DFT results

HSE06 run on α-MoO3, Au replacing Mo (Au_Mo), atoms exchanged with reservoirs of the pure elements (remark: an unsure finite-size correction; a hybrid suits this metal reservoir poorly; not checked against measurements) finished: defect formation energy ΔH_D,q (q = -5, E_F = E_V) = 24.48 eV
r2SCAN with HSE06 band edges + a polaron self-interaction correction run on zircon-type ZrSiO4, Sr replacing Si (Sr_Si), growth conditions chosen to minimise the dopant's formation energy, chemical potentials of -5.91 eV (Sr) and -7.11 eV (Si) referenced to the elements (remark: not converged with the cell's size; not checked against measurements) finished: defect formation energy ΔH_D,q (q = -1, E_F = E_V) = 9.58 eV
r2SCAN with HSE06 band edges run on ordered ZnSe0.25S0.75 (P-43m), F replacing S (F_S), ordered alloy, under the most favorable growth conditions for the defect, Δμ_F = -3.9 eV and Δμ_S = -1.97 eV relative to the elemental phases (remark: not checked against measurements) finished: defect formation energy ΔH_D,q (q = +1, E_F = E_V) = -0.59 eV, defect formation energy ΔH_D,q (q = -1, E_F = E_V) = 3.84 eV, midgap formation energy = 0.92 eV
r2SCAN with HSE06 band edges run on orthorhombic PbZrO3, Mn interstitial (Mn_i), at the chemical-potential limit giving the lowest formation energy, Δμ(Mn) = -1.7 eV (elemental reference) (remark: a lower state may be missing; an unsure finite-size correction; not checked against measurements) finished: defect formation energy ΔH_D,q (q = -5, E_F = E_V) = 22.36 eV
r2SCAN+rVV10 with HSE06 band edges run on stibnite Sb2S3 (Pnma), Bi replacing Sb (Bi_Sb), Wyckoff position 4c, coordinated by 6 S at an average distance of 2.84 Å, most favourable growth conditions, Δμ_Bi = -0.34 eV and Δμ_Sb = 0 eV relative to the elemental phases (remark: a lower state may be missing; not checked against measurements) finished: defect formation energy ΔH_D,q (q = +2, E_F = E_V) = -0.55 eV, defect formation energy ΔH_D,q (q = 0, E_F = E_V) = 0.00 eV, defect formation energy ΔH_D,q (q = -2, E_F = E_V) = 3.27 eV, midgap formation energy = 0.00 eV
r2SCAN with HSE06 band edges run on ordered Ga0.875Al0.125As (#216), Br replacing As, an ordered alloy, on the 16e site with 4 Ga neighbours at a mean 2.46 Å, in the growth that favours it most, with chemical potentials relative to the elements of -1.56 eV for Br and -0.9 eV for As (remark: not checked against measurements) finished: defect formation energy ΔH_D,q (q = +2, E_F = E_V) = 0.40 eV, midgap formation energy = 1.88 eV
HSE06 run on baddeleyite (ZrO2), Ag interstitial (Ag_i), atoms exchanged with reservoirs of the pure elements (remark: a lower state may be missing; not checked against measurements) finished: defect formation energy ΔH_D,q (q = +2, E_F = E_V) = -0.24 eV
r2SCAN with HSE06 band edges run on luzonite Ga3AlAs4 (P-43m), Mn on Al's site, an ordered alloy, in the growth that favours it most, with chemical potentials relative to the elements of -1.03 eV for Mn and -1.25 eV for Al (remark: not converged with the cell's size; not checked against measurements) finished: defect formation energy ΔH_D,q (q = 0, E_F = E_V) = 1.19 eV
HSE06 run on Pb2ZrTiO6 (R3m), Co interstitial (Co_i), atoms exchanged with reservoirs of the pure elements (remark: a lower state may be missing; an unsure finite-size correction; a hybrid suits this metal reservoir poorly; not checked against measurements) finished: defect formation energy ΔH_D,q (q = +5, E_F = E_V) = -5.50 eV
HSE06 run on rhombohedral BaTiO3, Fe replacing Ti (Fe_Ti), atoms exchanged with reservoirs of the pure elements (remark: a hybrid suits this metal reservoir poorly; not checked against measurements) finished: defect formation energy ΔH_D,q (q = -2, E_F = E_V) = 10.12 eV
r2SCAN with HSE06 band edges run on ordered In0.25Al0.75As (P-43m), vanadium replacing In, ordered alloy, under the most favorable growth conditions for the defect, Δμ_V = -1.33 eV and Δμ_In = -0.78 eV relative to the elemental phases (remark: the defect may not keep this charge in a larger cell; not checked against measurements) finished: defect formation energy ΔH_D,q (q = +2, E_F = E_V) = 1.55 eV
r2SCAN+rVV10 with HSE06 band edges run on InSb, Ar interstitial (Ar_i), at the chemical-potential limit giving the lowest formation energy, Δμ(Ar) = 0 eV (elemental reference) (remark: an unsure finite-size correction; a lower state may be missing; not checked against measurements) finished: defect formation energy ΔH_D,q (q = 0, E_F = E_V) = 2.06 eV, midgap formation energy = 2.06 eV
r2SCAN+rVV10 with HSE06 band edges run on ordered AlSb0.5As0.5 (P-4m2), Mn replacing Al (Mn_Al), ordered alloy, under the most favorable growth conditions for the defect, Δμ_Mn = -0.43 eV and Δμ_Al = -0.3 eV relative to the elemental phases (remark: not checked against measurements) finished: defect formation energy ΔH_D,q (q = 0, E_F = E_V) = 1.03 eV, defect formation energy ΔH_D,q (q = -1, E_F = E_V) = 1.61 eV, midgap formation energy = 0.95 eV
r2SCAN with HSE06 band edges run on trigonal YOF, C interstitial (C_i), at the chemical-potential limit giving the lowest formation energy, Δμ(C) = 0 eV (elemental reference) (remark: a lower state may be missing; not checked against measurements) finished: defect formation energy ΔH_D,q (q = -1, E_F = E_V) = 10.08 eV, defect formation energy ΔH_D,q (q = -2, E_F = E_V) = 14.41 eV, defect formation energy ΔH_D,q (q = -3, E_F = E_V) = 20.37 eV
r2SCAN with HSE06 band edges run on FeSi-type RuSi, Mn interstitial (Mn_i), at the chemical-potential limit giving the lowest formation energy, Δμ(Mn) = -0.42 eV (elemental reference) (remark: an unsure finite-size correction; a lower state may be missing; not checked against measurements) finished: defect formation energy ΔH_D,q (q = +3, E_F = E_V) = 3.97 eV, defect formation energy ΔH_D,q (q = +2, E_F = E_V) = 4.13 eV, defect formation energy ΔH_D,q (q = +1, E_F = E_V) = 4.51 eV, defect formation energy ΔH_D,q (q = 0, E_F = E_V) = 4.92 eV, defect formation energy ΔH_D,q (q = -1, E_F = E_V) = 5.47 eV, midgap formation energy = 4.87 eV
r2SCAN+rVV10 with HSE06 band edges run on ordered GeSe0.75S0.25 (P-1), Mo replacing Ge (Mo_Ge), ordered alloy, Wyckoff 2i, coordinated by 1 S and 2 Se at an average distance of 2.53 Å, most favourable growth limit, chemical potentials relative to the elemental phases of -1.78 eV (Mo) and 0 eV (Ge) (remark: not checked against measurements) finished: defect formation energy ΔH_D,q (q = +2, E_F = E_V) = 2.44 eV, defect formation energy ΔH_D,q (q = +1, E_F = E_V) = 2.09 eV, defect formation energy ΔH_D,q (q = 0, E_F = E_V) = 2.77 eV, defect formation energy ΔH_D,q (q = -1, E_F = E_V) = 3.69 eV, defect formation energy ΔH_D,q (q = -2, E_F = E_V) = 4.88 eV, midgap formation energy = 2.77 eV